Task: estimate the r²SCAN+rVV10 result for an F atom (bonded to 2 Ga of the surface) of reacted MoF6 (split into F4Mo (on Ga and O) and 2 × F (on Ga)) on bare β-Ga2O3(010) (coverage 0.73 per nm²) (remark: the surface is metastable, as it has a lower form; other products may be lower).
Answer: shortest adsorbate–surface F–Ga distance 1.88 angstrom, maximum bond length r_max(F–Ga_surf) 1.91 angstrom and height relative to the topmost heavy atom of the surface before adsorption 1.0 angstrom